Computed values

We ran HSE06 on Mo at the Hf position in monoclinic HfO$_2$ in P2$_1$/c, #14 (charge -2, spin 1, about C1 symmetry, nucleus: O with 2 Hf at 1.98 to 2.07 Å and 1 Mo at 2.17 Å, 2.17 Å from the atom with the most spin) (remark: this charge is never the stable one) and found that its p-orbital spin population in the atom's PAW sphere is 0.003 electrons.

We ran HSE06 on the complex formed by Mg at the Al position and the O vacancy in corundum (Al$_2$O$_3$) (charge 0, spin 1/2, about C1 symmetry, nucleus: O with 4 Al at 1.87 to 1.99 Å, 1.94 Å from the atom with the most spin) and found that its p-orbital spin population in the atom's PAW sphere is 0.020 electrons.

We ran HSE06 on Ge on Si's site next to Ge on Si's site in α-quartz SiO2 in P3221 (charge -1, spin 1/2, about C1 symmetry, nucleus: O with 1 Si at 1.59 Å and 1 Ge at 1.79 Å, 1.79 Å from the atom with the most spin) (remark: this charge is never the stable one) and found that its p-orbital spin population in the atom's PAW sphere is 0.017 electrons.